DFT results

| Crystal | Symmetry | Theory | Result |
|---|---|---|---|
| monoclinic AgCuScF$_{6}$ | C2/c | r2SCAN | average frequency weighted by the Ag partial VDOS 81 1/cm; average frequency weighted by the Cu partial VDOS 201 1/cm; average frequency weighted by the Sc partial VDOS 293 1/cm; average frequency weighted by the F partial VDOS 271 1/cm |
| monoclinic Ba$_{3}$In$_{2}$As$_{4}$ | C2/m | r2SCAN+rVV10 | arithmetic mean of the phonon frequencies 109 1/cm; Debye temperature from the mean phonon frequency 210 K; widest gap in the phonon density of states 22 1/cm; zero-point energy 20.3 meV per atom; c$_{V}$(298 K) 0.232 J g⁻¹ K⁻¹ |
| tetragonal Cr$_{3}$B$_{2}$ | P4/mbm | r2SCAN | average frequency weighted by the Cr partial VDOS 276 1/cm; average frequency weighted by the B partial VDOS 593 1/cm |
| monoclinic Ba$_{3}$SrIr$_{2}$O$_{9}$ | C2/c | r2SCAN | arithmetic mean of the phonon frequencies 278 1/cm; Debye temperature from the mean phonon frequency 534 K; widest gap in the phonon density of states 120 1/cm; zero-point energy 51.8 meV per atom; c$_{V}$(298 K) 0.302 J g⁻¹ K⁻¹ |